{"compound": "LaPtCu2", "space_group": "R3m", "method": "r2SCAN", "absorption of a small sphere in water (400 to 700 nm) [μm²/μm³]": 17, "absorption of a small sphere in water (700 to 1350 nm) [μm²/μm³]": 6.0}
{"compound": "Si2Te3", "space_group": "P-31m", "method": "r2SCAN+rVV10", "absorption of a small sphere in water (400 to 700 nm) [μm²/μm³]": 6.4, "absorption of a small sphere in water (700 to 1350 nm) [μm²/μm³]": 2.4}
{"compound": "MgZr2Ni9", "space_group": "P4/mmm, #123", "method": "r2SCAN", "absorption of a small sphere in water (400 to 700 nm) [μm²/μm³]": 10, "absorption of a small sphere in water (700 to 1350 nm) [μm²/μm³]": 2.1}
{"compound": "CaPdSi2", "space_group": "Immm, #71", "method": "r2SCAN", "absorption of a small sphere in water (400 to 700 nm) [μm²/μm³]": 17, "absorption of a small sphere in water (700 to 1350 nm) [μm²/μm³]": 6.7}
{"compound": "YTiSn", "space_group": "P4/nmm, #129", "method": "r2SCAN", "absorption of a small sphere in water (400 to 700 nm) [μm²/μm³]": 17, "absorption of a small sphere in water (700 to 1350 nm) [μm²/μm³]": 5.2}
{"compound": "PrAuPb", "space_group": "P63/mmc, #194", "method": "r2SCAN", "absorption of a small sphere in water (400 to 700 nm) [μm²/μm³]": 16, "absorption of a small sphere in water (700 to 1350 nm) [μm²/μm³]": 5.0}
{"compound": "YZnGa", "space_group": "P63/mmc", "method": "r2SCAN", "absorption of a small sphere in water (400 to 700 nm) [μm²/μm³]": 20, "absorption of a small sphere in water (700 to 1350 nm) [μm²/μm³]": 6.1}
{"compound": "Au2ZrAl", "space_group": "Fm-3m, #225", "method": "r2SCAN", "absorption of a small sphere in water (400 to 700 nm) [μm²/μm³]": 16, "absorption of a small sphere in water (700 to 1350 nm) [μm²/μm³]": 5.7}
{"compound": "ScMg2Au3", "space_group": "P4/mmm, #123", "method": "r2SCAN", "absorption of a small sphere in water (400 to 700 nm) [μm²/μm³]": 23, "absorption of a small sphere in water (700 to 1350 nm) [μm²/μm³]": 2.9}
{"compound": "GaSb4Te7", "space_group": "P-3m1, #164", "method": "r2SCAN+rVV10", "absorption of a small sphere in water (400 to 700 nm) [μm²/μm³]": 7.1, "absorption of a small sphere in water (700 to 1350 nm) [μm²/μm³]": 2.0}
{"compound": "Rh3Ir2Pt", "space_group": "P4/mmm, #123", "method": "r2SCAN", "absorption of a small sphere in water (400 to 700 nm) [μm²/μm³]": 6.8, "absorption of a small sphere in water (700 to 1350 nm) [μm²/μm³]": 1.6}
{"compound": "CaCoRhB2", "space_group": "I-4m2", "method": "r2SCAN", "absorption of a small sphere in water (400 to 700 nm) [μm²/μm³]": 18, "absorption of a small sphere in water (700 to 1350 nm) [μm²/μm³]": 9.1}
{"compound": "Ba3Zn4In2", "space_group": "C2/m", "method": "r2SCAN", "absorption of a small sphere in water (400 to 700 nm) [μm²/μm³]": 24, "absorption of a small sphere in water (700 to 1350 nm) [μm²/μm³]": 5.6}
{"compound": "Au3Si", "space_group": "Pmmn, #59", "method": "r2SCAN", "absorption of a small sphere in water (400 to 700 nm) [μm²/μm³]": 16, "absorption of a small sphere in water (700 to 1350 nm) [μm²/μm³]": 3.0}
{"compound": "Au8Ga", "space_group": "I4/mmm, #139", "method": "r2SCAN", "absorption of a small sphere in water (400 to 700 nm) [μm²/μm³]": 28, "absorption of a small sphere in water (700 to 1350 nm) [μm²/μm³]": 1.7}
{"compound": "NbCrMnAl", "space_group": "F-43m, #216", "method": "r2SCAN", "absorption of a small sphere in water (400 to 700 nm) [μm²/μm³]": 7.7, "absorption of a small sphere in water (700 to 1350 nm) [μm²/μm³]": 2.6}
{"compound": "LaAgAuSi2", "space_group": "I-4m2, #119", "method": "r2SCAN", "absorption of a small sphere in water (400 to 700 nm) [μm²/μm³]": 14, "absorption of a small sphere in water (700 to 1350 nm) [μm²/μm³]": 7.2}
{"compound": "Ca2Cu7Zn", "space_group": "P-4m2", "method": "r2SCAN", "absorption of a small sphere in water (400 to 700 nm) [μm²/μm³]": 28, "absorption of a small sphere in water (700 to 1350 nm) [μm²/μm³]": 2.6}
{"compound": "NbNiRh2", "space_group": "P4/mmm", "method": "r2SCAN", "absorption of a small sphere in water (400 to 700 nm) [μm²/μm³]": 6.3, "absorption of a small sphere in water (700 to 1350 nm) [μm²/μm³]": 2.1}
{"compound": "ScRh3Sn2", "space_group": "P-3m1, #164", "method": "r2SCAN", "absorption of a small sphere in water (400 to 700 nm) [μm²/μm³]": 13, "absorption of a small sphere in water (700 to 1350 nm) [μm²/μm³]": 8.3}
{"compound": "Zr5Ge2Sb", "space_group": "I4/mcm, #140", "method": "r2SCAN", "absorption of a small sphere in water (400 to 700 nm) [μm²/μm³]": 15, "absorption of a small sphere in water (700 to 1350 nm) [μm²/μm³]": 6.7}
{"compound": "La2Pd5Pt5", "space_group": "Pmmm, #47", "method": "r2SCAN", "absorption of a small sphere in water (400 to 700 nm) [μm²/μm³]": 14, "absorption of a small sphere in water (700 to 1350 nm) [μm²/μm³]": 4.4}
{"compound": "BaRhGe", "space_group": "P21/c, #14", "method": "r2SCAN", "absorption of a small sphere in water (400 to 700 nm) [μm²/μm³]": 19, "absorption of a small sphere in water (700 to 1350 nm) [μm²/μm³]": 5.9}
{"compound": "Pd5Pt3", "space_group": "R-3m, #166", "method": "r2SCAN", "absorption of a small sphere in water (400 to 700 nm) [μm²/μm³]": 12, "absorption of a small sphere in water (700 to 1350 nm) [μm²/μm³]": 2.1}
{"compound": "TaNbB4", "space_group": "Immm, #71", "method": "r2SCAN", "absorption of a small sphere in water (400 to 700 nm) [μm²/μm³]": 19, "absorption of a small sphere in water (700 to 1350 nm) [μm²/μm³]": 2.5}
{"compound": "CsAg2Hg2F7", "space_group": "I4/mmm, #139", "method": "r2SCAN", "absorption of a small sphere in water (400 to 700 nm) [μm²/μm³]": 2.2, "absorption of a small sphere in water (700 to 1350 nm) [μm²/μm³]": 0.56}
{"compound": "SrRh2PdGa4", "space_group": "R-3m", "method": "r2SCAN", "absorption of a small sphere in water (400 to 700 nm) [μm²/μm³]": 25, "absorption of a small sphere in water (700 to 1350 nm) [μm²/μm³]": 5.2}
{"compound": "CoIrGaAl", "space_group": "F-43m, #216", "method": "r2SCAN", "absorption of a small sphere in water (400 to 700 nm) [μm²/μm³]": 17, "absorption of a small sphere in water (700 to 1350 nm) [μm²/μm³]": 5.8}
{"compound": "CuAu3Zn2", "space_group": "Cmmm, #65", "method": "r2SCAN", "absorption of a small sphere in water (400 to 700 nm) [μm²/μm³]": 25, "absorption of a small sphere in water (700 to 1350 nm) [μm²/μm³]": 0.68}
{"compound": "Sr2CaZn6", "space_group": "P6/mmm", "method": "r2SCAN", "absorption of a small sphere in water (400 to 700 nm) [μm²/μm³]": 43, "absorption of a small sphere in water (700 to 1350 nm) [μm²/μm³]": 4.5}
{"compound": "NiPdAuSn", "space_group": "F-43m, #216", "method": "r2SCAN", "absorption of a small sphere in water (400 to 700 nm) [μm²/μm³]": 22, "absorption of a small sphere in water (700 to 1350 nm) [μm²/μm³]": 7.6}
{"compound": "La2Pt4CuSi3", "space_group": "P-4m2, #115", "method": "r2SCAN", "absorption of a small sphere in water (400 to 700 nm) [μm²/μm³]": 19, "absorption of a small sphere in water (700 to 1350 nm) [μm²/μm³]": 7.0}